DFT results

| Formula | Case | Theory | Remark | Result |
|---|---|---|---|---|
| amorphous Si2N2O with surface concentrations [NH2] = 1.7 nm⁻², [OH] = 3.4 nm⁻² and [NH] = 3.4 nm⁻² | etch step (*NH)(*O)SiF2 + HCl(g) → (*NH)SiClF2 + *OH (HCl breaking the Si-O back bond; once the site has reacted with 1 HF), at the Si (initially F 1.58/1.60 Å, O 1.62 Å, N 1.68 Å) where the 1.62 Å bond breaks, 1.18 nm² cell area | r2SCAN+rVV10 | its edge-sharing tetrahedra may be unusually reactive; one patch of a glass that a learned potential made; one site of one small amorphous model; the surface is metastable, as it has a lower form | vibrational zero-point correction to the product energy with respect to the infinitely separated reactants 0.13 eV |
| a-SiO2, surface OH number density = 4.1 per nm² | etch step (*O)2Si(OH)2 + H2O(g) → (*O)Si(OH)3 + *OH (H2O breaking the Si-O back bond), one Si at the site coordinated before the step to O at 1.60, 1.63, 1.64 and 1.64 Å, 1.45 nm² simulation cell | r2SCAN+rVV10 | one patch of a glass that a learned potential made; one site of one small amorphous model; the surface is metastable, as it has a lower form | zero-point contribution to the reaction energy, referenced to the separated reactants and taken to the product 0.08 eV |
| δ-ZnCl2(100) | ligand transfer Cl* + Sn(acac)2 → acac* + SnCl(acac), which hands acac to a top Zn atom (originally bonded to 4 Cl), 1.82 nm² cell | r2SCAN+rVV10 | the product has a lower form | ZPE correction to the reaction energy (separated reactants → separated products) 0.00 eV |
| bare amorphous Al2O3 | etch step *AlCl + HCl(g) → *AlCl-Cl + H (on 1 Cl) (HCl splitting its H-Cl bond; once the site has reacted with 1 HCl), at a site with one Al that starts bonded to O at 1.71, O at 1.79, O at 1.82 and Cl at 2.11 Å, 1.11 nm² cell | r2SCAN+rVV10 | one patch of a glass that a learned potential made; other bonds change too; the product isn't quite the equation's | vibrational zero-point correction to the product energy with respect to the infinitely separated reactants 0.05 eV |
| otherwise uncovered (110) surface of InP | reaction AsH2* + H* → AsH* + H2(g) (elimination from an adsorbed fragment; the group's H leaves with the other site's H, and its As atom bonds to that site) at two bonded surface atoms (In-AsH2 and P-H), in-plane supercell area 1.47 nm² | r2SCAN+rVV10 | the surface rearranged as it relaxed | ZPE contribution to the reaction energy, taken to the separated products -0.13 eV |
| GaN(0001), with OH on three in four of the top Ga atoms and H2O on the rest | etch step *Ga + *OH + HF(g) + HF(g) → *Ga-F + HF(g) + H2O(g) (HF turning OH into H2O, with a second HF as the proton's relay), 1.05 nm² cell | r2SCAN+rVV10 | the polar slab has an unscreened field; the surface is metastable, as it has a lower form | ZPE correction to the reaction energy (separated reactants → separated products) 0.01 eV |
| AlN(0001) with H background coverage around the reaction site | reaction GaCl3(g) + NH2* → NH(GaCl2)* + HCl(g) (exchange with a surface group; the two bonds swap partners) at a surface Al atom, three out of four top-layer atoms carry H, as does an Al next to the site, 1.00 nm² simulation cell | r2SCAN+rVV10 | the surface rearranged as it relaxed | ZPE correction to the reaction energy, separated reactants → separated products -0.15 eV |
| bare (110) surface of rutile SnO2 | etch step SOCl2(g) → Cl (on 1 Sn) + SOCl (on 1 O and 1 Sn) (SOCl2 breaking its S-Cl bond), A_cell = 1.29 nm² | r2SCAN+rVV10 | sensitive to the slab's thickness | vibrational zero-point correction to the product energy with respect to the infinitely separated reactants 0.05 eV |